compound & symmetry & system & method & remark & result & measured \\
\hline
Ti₂VSn & Cmcm & - & MACE-MPA-0 (machine-learned potential) & - & lowest zone-center optical phonon frequency (negative if imaginary) 86.49 cm^-1 & - \\
Pt₅S & C2/m & - & DFT (PBEsol) & - & lowest zone-center optical phonon frequency (negative if imaginary) -137.0 cm^-1 & - \\
CaTe & Pm-3m & - & r2SCAN meta-GGA & - & E_f -1.56 eV per atom & CaTe (Fm-3m): formation enthalpy = -63 kcal/mol \\
MgCu₅S₅Se & P3m1 & - & SevenNet-l3i5 (machine-learned potential) & - & B_0 82 GPa & - \\
HfNi2Si2 & I4/mmm & +1% uniaxial strain along [110] & DFT-LDA & - & atomic volume 13.0 A^3/atom & - \\
Hg₂Pt₂Ga & Immm & - & DFT (PBEsol) & - & calculated band gap 0.00 eV & - \\
Pd₅AuBi₄ & Immm & 4 GPa & r2SCAN meta-GGA & - & atomic volume 20.6 A^3/atom & - \\
Li2Bi2ZrO4Se2 & I4/mmm & - & r²SCAN+rVV10 & - & calculated lowest direct bandgap 2.431 eV & - \\
Ge3Se & Cmcm & - & r2SCAN meta-GGA & - & B_0 49 GPa & - \\
TlLi2BiCl6 & R-3 & at 1 GPa & r2SCAN meta-GGA & - & calculated lowest direct bandgap 3.620 eV & - \\
Ni9Al2Si & P4/mmm & at 4.5 GPa & DFT (PBEsol) & - & density of states within about 0.4 eV of the Fermi energy 0.949 states/eV per atom & - \\
pyrochlore Y₂Mo₂O₇ & - & - & optPBE-vdW & - & density of states within about 0.4 eV of the Fermi energy 0.293 states/eV per atom; spin polarization near E_F 88.31 %; maximum atom-resolved spin moment 1.703 μ_B & - \\
CrV₂MoO₆ & R3 & -0.8% equibiaxial strain in (0001) & MS0 & doubtful & net magnetic moment μ 0.03 μ_B/atom & - \\
Sc₃TiP₂ & P6₃/mmc & 6 GPa & MACE-MPA-0 (machine-learned potential) & - & atomic volume 19.2 A^3/atom & - \\
PbCd₂ZnSe₄ & P1 & - & PET-OMat-S (machine-learned potential) & - & atomic volume 27.9 A^3/atom & - \\
MnRu2In3 & P4/mmm & on the lattice of MnCo2In3 & HSE06 hybrid DFT & - & net magnetic moment μ 0.66 μ_B/atom & - \\
Y₂Sn₃Si₂ & C2/m & - & DFT (PBEsol) & without LO-TO splitting & maximum zone-center phonon frequency (no LO-TO splitting) 373 cm^-1 & - \\
C2Cl16Si6 & P-1 & at 4.5 GPa & HSE06+D3 & doubtful & hole effective mass m_h* harmonically averaged over directions 2.309 m_e & - \\
PrAgAl3 & I4mm & +1.5% biaxial strain in the (100) plane, other dimensions held & BEEF-vdW & - & density of states within about 0.2 eV of the Fermi energy 1.113 states/eV per atom; spin polarization near E_F 68.19 %; maximum atom-resolved spin moment 2.121 μ_B & - \\
Ta5Mo & P-3m1 & - & PBEsol+DMFT & - & calculated band gap 0.00 eV & - \\
Mg₂Hg₂ZnTe₅ & I4̄m2 & under biaxial strain of +2% in the (001) plane, other dimensions fixed & OFR2 & - & calculated lowest direct bandgap 0.643 eV & - \\
Mo₈Ni & I4/mmm & - & DFT (PBEsol) & - & density of states within about 0.2 eV of the Fermi energy 1.088 states/eV per atom; Hill-averaged shear modulus G_H 86.39 GPa; VRH-averaged elastic modulus E 233.9 GPa; elastic tensor component C11 373.1 GPa; elastic tensor component C12 212.0 GPa; elastic tensor component C13 206.4 GPa & - \\
Al₅P₄As & R3̄m & - & TM & - & E_f -0.31 eV per atom & - \\
fcc copper & - & uniaxially strained by +1.5% along [001] & r2SCAN meta-GGA & - & calculated band gap 0.00 eV & unstrained Cu (Fm-3m): band gap = 0 eV (a metal, no gap) \\